DFT results

Ru(101̄5) slab carrying adsorbed Ru(cyclo[CCHCHCHCH]) by RPBE//rev-vdW-DF2 (remark: the same calculation in rev-vdW-DF2 missed its lab check) => formation energy, ΔE_form, using solid Ru, CH₄ gas and H₂ gas as references 5.89 eV
adsorbed CH₂C(CH)O on Si-terminated NiSi₂(111) by optB88-vdW//rev-vdW-DF2 (remark: the same calculation in rev-vdW-DF2 missed its lab check) => formation energy referenced to gas-phase CH₄, H₂O and H₂ 3.10 eV
SiClI* on Si-terminated HfSi(210) (cell axes b < c < a) by RPBE//rev-vdW-DF2 (remark: the same calculation in rev-vdW-DF2 missed its lab check) => formation energy (gas-phase reference states: HCl, SiH₄, HI, H₂) -1.94 eV
one Cl atom replacing one O atom in amorphous In-Ga-Zn oxide (In:Ga:Zn atomic ratio 1:4:1), O site, originally CN = 3 with r(O–Ga) = 1.90, 1.90, 1.92 Å, E_C − E_F = 0, w.r.t. ½Cl₂ and ½O₂ by HSE06 (relaxed in HSE06) (remark: a learned potential made the glass; not checked against measurements; one site in one model; may include the glass's own relaxation; includes a lasting rearrangement of the glass) => E^f (q = +1) 2.74 eV, E^f (q = -1) 3.14 eV